Crystal & Symmetry & Case & Method & DOS within ~0.4 eV of E$_F$ [states/eV per atom] \\
\hline
AlAu$_2$GaY & P4/nmm, tetragonal & neutral vacant Au site (4-fold site), 30-atom cell & HSEsol & 0.400 \\